In5As2Sb3 (space group Cm); SevenNet-l3i5 (machine-learned potential) (remark: without LO-TO splitting); highest-frequency Γ mode without LO–TO splitting: 192 cm-1